Computed values

We ran r²SCAN on Y6RhO12 in R-3 and found that its m* of holes parallel to the (001) plane is 6.8 m₀ and its hole eff. mass (c direction) is 14 m₀.

When C₈H₅NO₃ in P2₁/c is calculated with r2SCAN+rVV10, the hole effective mass at 14° from the a axis is 2.9 m₀, the hole effective mass at 14° from the normal to the ab plane is 7.7 m₀ and the hole effective mass along the b axis is 14 m₀.

When rubidium barium neptunium sulfide (RbBa₂NpS₅) in Immm is calculated with r2SCAN+rVV10, the mh* along a is 1.0 m₀ and the hole effective mass along the b axis is 16 m₀.

We ran r²SCAN on yttrium scandate (YScO₃) in Pnma and found that its hole effective mass along the b axis is 0.62 m₀, its hole eff. mass (c direction) is 4.0 m₀ and its mh* along a is 4.5 m₀.

When AsCaSe₃ in P2₁/c is calculated with r2SCAN+rVV10, the hole effective mass at 2° from the normal to the ab plane is 0.95 m₀, the hole effective mass at 2° from the a axis is 2.2 m₀ and the hole effective mass along the b axis is 3.5 m₀.

When CrWO3 in P21/c is calculated with r2SCAN+U, the hole effective mass along the b axis is 6.2 m₀ and the hole effective mass at 2 degrees from the crystallographic c direction is 27 m₀.

When hexagonal perovskite rubidium magnesium hydride in P6₃/mmc is calculated with r²SCAN, the m* of holes parallel to the (001) plane is 1.1 m₀ and the hole eff. mass (c direction) is 0.80 m₀.

We ran r2SCAN+rVV10 on C₁₃H₁₀ClFO₃S₂ in P-1 and found that its hole effective mass at 4° from the b axis is 4.4 m₀, its hole effective mass at 17° from the a axis is 27 m₀ and its hole effective mass at 10° from the normal to the ab plane is 35 m₀.

When H₄MnN₂O₄S in Pccn is calculated with r²SCAN, the hole effective mass along the b axis is 7.4 m₀, the mh* along a is 7.9 m₀ and the hole eff. mass (c direction) is 17 m₀.

When yttrium vanadium sulfide (YVS₄) in P-1 is calculated with r2SCAN+rVV10, the hole effective mass along a direction 11° from [10−1] is 1.5 m₀, the hole effective mass along a direction 18° from [101] is 2.4 m₀ and the mh* (16° from b*) is 3.5 m₀.

When manganese indium bromide (MnIn₃Br₅) in I4/mcm is calculated with r2SCAN+U+rVV10, the m* of holes parallel to the (001) plane is 0.43 m₀ and the hole eff. mass (c direction) is 6.8 m₀.

We ran r2SCAN+rVV10 on C2H4K2N8O2 in P21/c and found that its mh* along a is 2.5 m₀ and its hole effective mass along the b axis is 42 m₀.